* H⁻ production by DEA to gas-phase RuH2F2 with RuHF2 as the neutral fragment: PBE0-D3(BJ)//ωB97X-D3(BJ) (remark: not checked against measurements) minimum energy thermochemically required for the reaction at 0 K 1.73 eV
* BuNH2 adsorbed on Ru(0001), with a full layer of H in fcc hollows, intact molecule, surface coverage 0.99 nm^-2: r2SCAN+rVV10 (remark: not checked against measurements) adsorbate binding energy Eb (more negative = stronger binding) -0.77 eV
* gaseous YCl⁺, doublet, cation of: yttrium monochloride: ωB97X-D3(BJ) zero point energy (ZPE) 0.028 eV, harmonic frequency ωe 452 cm^-1
* aqueous-phase scission of the silicon–nitrogen bond in Si(OH)3-N(CH3)2 (a molecular model for SiCN) by the OH⁻ ion, 3 additional explicit H₂O, etchant at 1 mol L⁻¹, associative reaction path: LC-ωPBE-D3(BJ)/SMD//B3LYP-D4 (remark: this method missed its lab check; ωB97M-V's Si-N barriers are far below those from measured etch rates) Δ‡G at 25 °C (greatest increase from the reactants or any preceding local minimum) 50.5 kJ mol⁻¹, log10 of the per-bond transition state theory rate in s⁻¹ at 25 °C in 1 M etchant 3.9